Simulation summary

| formula | space group | system | functional | remark | result |
|---|---|---|---|---|---|
| magnesium palladium antimonide (Mg5Pd4Sb4) | P-43m | - | r²SCAN | - | heat of formation -0.61 eV atom⁻¹ |
| strontium yttrium aluminum oxide (SrY2Al2O7) | I4/mmm | (001) surface | r2SCAN+rVV10 | from the mean of two faces 2.1 eV apart | semi-local DFT ionization potential (IP) 5.20 eV; EA (semi-local DFT) 0.80 eV |
| (112)-oriented AlRu4TiScSi surface | P4/mmm | - | r²SCAN | - | E_vac − EF 4.40 eV |
| lithium ruthenium zinc antimonide (LiRuZnSb) | F-43m | (111) surface | r2SCAN+rVV10 | - | surface energy per unit area 0.95 J/m2 |
| Zr2GeIrTe2 | P-4m2 | - | PBEsol | - | calculated VBM–CBM gap 0.00 eV |
| lead(II) selenate | C2/c | - | the study of doping limits (r2SCAN+rVV10, against HSE06's band edges) | - | Fermi-level limit for hole doping, measured upward from the top of the valence band 1.02 eV |
| (10-1)-oriented VCr2BO6 surface | P-1 | - | r²SCAN | - | surface energy per unit area 1.85 J/m2 |
| nickel copper gallium germanide (Ni8Cu3Ga4Ge4) | Amm2 | - | r²SCAN | - | bulk modulus K 156 GPa |
| scandium beryllium aluminum carbide (ScBeAlC2) | P3m1 | neutral beryllium-site vacancy | r²SCAN | - | change in net magnetic moment per vacancy 0.00 μ_B |
| calcium magnesium zinc oxide (Ca7MgZn8O16) | P1 | (01-2) surface | r²SCAN | - | surface energy per unit area 1.10 J/m2 |
| bismuth zinc tantalum oxide (Bi3Zn2Ta3O14) | R-3m | - | HSE06 | - | calculated VBM–CBM gap 3.63 eV |
| CaGeN2 | P3m1 | - | HSE06 | - | calculated VBM–CBM gap 1.05 eV |